First-principles data

compound & space group & case & experiment & theory & remark & result \\
\hline
m-ZrO$_2$ (001) slab in vacuum (P21/c, 6 cation layers) & - & 1×2 cell, bare & - & r²SCAN on r²SCAN+rVV10 geometries & not checked against measurements & γ$_{surf}$ (mean of both faces) 1.51 J m⁻²; ΔE$_{tot}$ w.r.t. the bulk P21/c phase 420.8 meV per cation; absolute value of the vacuum-level discontinuity across the film 0.00 eV \\
m-HfO$_2$ (111) slab in vacuum (P21/c, 2 cation layers) & - & with 4 × (O replaced by 2 F) on each face per 49 Å² cell & - & LDA on r²SCAN+rVV10 geometries & not checked against measurements; it may have no barrier to the lower form; only metastable & γ$_{surf}$ (mean of both faces, relative to the crystal and free HF and H2O at 0 K) -0.78 J m⁻²; E − E$_{ref}$ (ref.: bulk monoclinic P21/c with isolated HF and H$_2$O at 0 K) -587.6 meV per cation; total-energy change per oxygen atom of the bare film replaced by 2 F, with uptake of HF and release of H$_2$O (exothermic if negative) -1.812 eV; absolute value of the vacuum-level discontinuity across the film 0.00 eV \\
CoSi$_2$ & - & (113) facet, fluorite structure, unreconstructed, terrace ending in a whole Si-Co-Si layer, vicinal to (111), second lowest-energy edge termination in PBEsol at midway chemical potentials, whose least coordinated atom is Si with 5 neighbours, stoichiometric & - & r²SCAN+rVV10 on rescaled PBEsol geometries & not checked against measurements & γ$_{surf}$ 2.55 J m⁻² \\
freestanding (0001)-oriented film of wurtzite ZnO (P63mc, 6 cation layers thick) & - & 2×2 cell, with 2 × (Cl⁻ added on the positive face and H⁺ added on the negative face) per 36 Å² cell & - & PBEsol on r²SCAN+rVV10 geometries & not checked against measurements & γ$_{surf}$ (mean of both faces, relative to the crystal and free HCl at 0 K) 0.10 J m⁻²; energy above the bulk hexagonal wurtzite phase (P63mc) plus free HCl at 0 K 19.8 meV per cation \\
freestanding (001) film of orthorhombic TiO$_2$ (brookite, space group Pbca) with a thickness of 6 cation layers & - & indexed on a 9.2 × 5.4 × 5.1 Å cell, in-plane lattice relaxed, with areas as cut, bare & - & one-shot HSE06 on r²SCAN+rVV10 orbitals and geometries & not checked against measurements & γ$_{surf}$ (mean of both faces) 0.93 J m⁻² \\
a free-standing (10-10) film of 6 cation layers cut from wurtzite (P63mc) AlN & - & 2×1 cell, with 1 H2O taken up on each face per 31 Å² cell & - & r²SCAN+rVV10 & this method missed its lab check & γ$_{surf}$ (mean of both faces, relative to the crystal and free H2O at 0 K) 0.58 J m⁻²; binding energy per adsorbed H$_2$O relative to the pristine film (negative for favorable binding) -3.967 eV \\
ScSi & Cmcm, No. 63 & (110) facet, outer planes as cut: Si/Si/Sc/Sc at depths of 0.0/0.6/1.6/2.7 Å, axes: 4.0 × 9.9 × 3.7 Å & - & optB88-vdW//rev-vdW-DF2 & not checked against measurements & γ$_{surf}$ (at mid-range chemical potentials) 1.90 J m⁻² \\
m-Hf$_{0.5}$Zr$_{0.5}$O$_2$ (100) slab in vacuum (P21/c, 6 cation layers) & - & Hf and Zr in alternate planes, at +1.5% biaxial strain, bare & - & PBEsol on r²SCAN+rVV10 geometries & not checked against measurements & γ$_{surf}$ (mean of both faces, relative to the equally strained crystal) 1.64 J m⁻²; energy relative to the unstrained bulk monoclinic (P21/c) phase 502.6 meV per cation; E$_{bulk}$(parent crystal, same strain) − E$_{bulk}$(monoclinic P21/c, unstrained) 19.5 meV per cation; absolute value of the vacuum-level discontinuity across the film 0.00 eV \\
W & Im-3m & (310) surface, unreconstructed, vicinal to (110) & W (Im-3m): mean surface energy 2.9 J/m² (crystal-vapour) & RPBE on rescaled PBEsol geometries & not checked against measurements & γ$_{surf}$ 3.58 J m⁻² \\
unsupported slab model of β-Ga$_2$O$_3$($\bar{2}$01) built from 10 cation layers of the C2/m crystal & - & indexed on a 12.2 × 3.0 × 5.8 Å cell, bare & - & PBEsol on r²SCAN+rVV10 geometries & not checked against measurements & γ$_{surf}$ (mean of both faces) 0.92 J m⁻²; energy relative to the bulk β (C2/m) phase 128.3 meV per cation; absolute value of the vacuum-level discontinuity across the film 0.00 eV \\
IrSi & Pnma & (111) surface, outer planes as cut: Si/Ir/Si2/Ir at depths of 0.0/0.2/0.3/0.5 Å, axes: 5.6 × 3.3 × 6.3 Å & - & RPBE//rev-vdW-DF2 & not checked against measurements & γ$_{surf}$ (at mid-range chemical potentials) 1.49 J m⁻² \\
free-standing (01-11) film of 6 cation layers cut from hexagonal (P-3m1) La2O3 & - & indexed on a 3.9 × 3.9 × 6.1 Å cell, 2×1 cell, with 1 H2O taken up on each face per 55 Å² cell & - & r²SCAN on r²SCAN+rVV10 geometries & the same calculation in r2SCAN+rVV10 missed its lab check & γ$_{surf}$ (mean of both faces, relative to the crystal and free H2O at 0 K) 0.28 J m⁻²; binding energy per adsorbed H$_2$O relative to the pristine film (negative for favorable binding) -1.616 eV \\
RuAl & Pm$\bar{3}$m, No. 221 & (210) facet, outer planes as cut: Al/Ru/Al/Ru at depths of 0.0/0.7/1.3/2.0 Å & - & RPBE//rev-vdW-DF2 & not checked against measurements & γ$_{surf}$ (at mid-range chemical potentials) 1.97 J m⁻² \\
free-standing θ-Al$_2$O$_3$(100) slab (C2/m) with 3 cation layers & - & indexed on a 11.8 × 2.9 × 5.6 Å cell, bare & - & r²SCAN on r²SCAN+rVV10 geometries & not checked against measurements & γ$_{surf}$ (mean of both faces) 1.15 J m⁻²; energy relative to the bulk α (corundum, R-3c) phase 442.6 meV per cation; energy of the crystal that it was cut from relative to the bulk α (corundum, R-3c) phase 54.6 meV per cation; absolute value of the vacuum-level discontinuity across the film 2.66 eV \\
isolated MgO(100) slab of 8 cation planes built from the B1 (Fm-3m) phase & - & 2×2 cell, with 2 HCl taken up on each face per 35 Å² cell & - & r²SCAN+rVV10 & not checked against measurements & γ$_{surf}$ (mean of both faces, relative to the crystal and free HCl at 0 K) 0.42 J m⁻²; energy relative to the bulk rock salt (Fm-3m) phase and free HCl at 0 K 57.3 meV per cation; binding energy per adsorbed HCl relative to the pristine film (negative for favorable binding) -0.946 eV \\
unsupported (100) thin film of fluorite-structured CeO$_2$ (Fm-3m) with 6 cation layers & - & with 4 H2O taken up on each face per 29 Å² cell & - & HSE06 on r²SCAN+rVV10 geometries & the same calculation in r2SCAN+rVV10 missed its lab check & γ$_{surf}$ (mean of both faces, relative to the crystal and free H2O at 0 K) -0.54 J m⁻²; binding energy per adsorbed H$_2$O relative to the pristine film (negative for favorable binding) -0.951 eV \\
PtSi & Pnma, No. 62 & (110) facet, outer planes as cut: Pt2/Si/Si/Pt at depths of 0.0/0.6/1.0/1.5 Å, axes: 5.7 × 3.6 × 6.0 Å & - & r²SCAN+rVV10//rev-vdW-DF2 & not checked against measurements & γ$_{surf}$ (at mid-range chemical potentials) 1.92 J m⁻² \\
ZrSi$_2$ & Cmcm, No. 63 & (130) facet, outer planes as cut: Si/Zr/Si/Si at depths of 0.0/0.2/0.3/1.2 Å, axes: 3.7 × 14.8 × 3.7 Å & - & rev-vdW-DF2 & not checked against measurements & γ$_{surf}$ 1.74 J m⁻² \\